Calculations on CoNi₂ in P3̄m1 with DFT-PBEsol yield a total magnetic moment per atom of 1.00 μ_B/atom. With r²SCAN+SOC, we obtain for I substituting for S (site 1 of 2) in Sc8As3SeS4 in R-3m (1 in 8) a ΔE_sub of 3.58 eV. With r²SCAN+rVV10, we obtain for Mo-site Sb (Sb_Mo) (site 1 of 3) in WMo₃SSe₇ in Pm (substitution level 1/12) a ΔE_sub of 4.68 eV. Calculations on a neutral S vacancy defect (v_S) (site 3 of 8) in Sn₃Pt₂S₈Se₂ in P3m1 (60-atom supercell, referenced to the pure elements) with HSE06+D3(BJ) (remark: doubtful: it includes the strain energy of another functional's geometry) yield a defect formation energy of 2.32 eV. With r²SCAN+D3(BJ), we obtain for MoReS2Se2 in Pm a volume per atom of 19.1 Å^3/atom. With DFT-PBEsol, we obtain for a (110) thin film of AuZn₂Ga (thickness ≈ 7 Å, Hf substituted for the outermost Au) a workfunction of 3.82 eV. With TASK, we obtain for an atomically thin sheet of CoTeI in P2₁/m (1-layer) a computed VBM–CBM gap of 1.13 eV. With DFT-HSE06, we obtain for Sn-site Sb (Sb_Sn) (site 2 of 3) in Sn₃Ge₄Si₃ in Imm2 (substitution level 1/9) (remark: doubtful: it includes the strain energy of another functional's geometry) a ΔE_sub of 0.90 eV. With DFT (LDA), we obtain for Tl₂MnSnBr₆ in R3̄ a computed VBM–CBM gap of 0.89 eV. With DFT-HSE06, we obtain for a neutral Ge vacancy defect (v_Ge) (site 1 of 3) in La₂Pd₃Ge₅ in C2/c (supercell of 40 atoms) a near-Fermi-level density of states (DOS, window half-width ≈ 0.4 eV) of 0.277 states/eV per atom. Calculations on the (001) facet of CoGeTe in Pbca (5.5 Å slab) with MACE-MPA-0 (machine-learned potential) yield an E_surf of 0.43 J/m². With DFT-PBEsol, we obtain for Ca-site Cd (Cd_Ca) in Ca₄GeP in P4/mmm (substitution level 1/16) a near-Fermi-level density of states (DOS, window half-width ≈ 0.4 eV) of 0.428 states/eV per atom. With rMS-RPBEl, we obtain for Te substituting for Ta in 2H-TaSe2 in P63/mmc (1 in 8) (remark: doubtful: the cells may differ in a second way, such as a distortion that only some of them made, so their differences needn't come from the stated change) a near-Fermi-level density of states (DOS, window half-width ≈ 0.4 eV) of 0.538 states/eV per atom. With DFT-r2SCAN, we obtain for Pb substituting for Fe in FeSn2 in Fmmm (1 in 12) a ΔE_sub of 2.29 eV. Calculations on Ti₂Fe₂Rh₂GaAl in P4̄m2 with DFT-HSE06 yield a computed largest eigenvalue gap in the neighborhood of the Fermi level of 1.129 eV and a computed ε(lowest unoccupied) − ε(highest occupied) of 1.129 eV. With DFT-HSE06, we obtain for Mn-site Fe (Fe_Mn) (site 1 of 2) in MgMn₅O₈ in I4̄m2 (substitution level 1/10) (remark: not the ground state; doubtful: it includes the strain energy of another functional's geometry) a ΔE_sub of 0.79 eV. Calculations on a neutral Al vacancy defect (v_Al) in Heusler HfNi₂Al in Fm3̄m (32-atom supercell, referenced to the pure elements) with DFT-r2SCAN yield a defect formation energy of 3.32 eV. With DFT-PBEsol, we obtain for Nb₄CuGaC₂ in P6̄m2 a formation enthalpy of -0.44 eV/atom. Calculations on the (001) surface of FeAl in Imma (16.3 Å film) with DFT-HSE06 (remark: doubtful: the cells may be in different spin or electronic states, so their differences needn't come from the stated change) yield a total magnetic moment per atom of 1.24 μ_B/atom. Calculations on In₃AlAs₃Sb in Pmm2 with r²SCANh yield a computed largest eigenvalue gap in the neighborhood of the Fermi level of 0.828 eV and a computed ε(lowest unoccupied) − ε(highest occupied) of 0.828 eV. Calculations on a neutral Ir vacancy defect (v_Ir) in Mg₃Ir₂RhSn₃ in P6̄2m (27-atom supercell, referenced to the pure elements) with DFT-HSE06 (remark: doubtful: it includes the strain energy of another functional's geometry) yield a defect formation energy of 1.58 eV. With DFT-HSE06, we obtain for a (100) thin film of Sr₂IrO₃ (approximately 7 Å thick, indexed in the ordered unit cell, with Cu on the outermost Ir sites) (remark: doubtful) a workfunction of 2.33 eV. With DFT-PBEsol, we obtain for the (100) facet of Ti₂TaNi₂Al₅ in P4/mbm (8.6 Å slab) an E_surf of 1.76 J/m². With DFT-r2SCAN, we obtain for Te-site Sb (Sb_Te) (site 3 of 3) in Ag₂AlTe₃ in Cc (substitution level 1/18) (remark: doubtful: the cells may differ in a second way, such as a distortion that only some of them made, so their differences needn't come from the stated change) a doped-site bond distance d_avg, averaged over the 4 nearest neighbours of 2.771 Å and a volume change per atom of -4.078 %.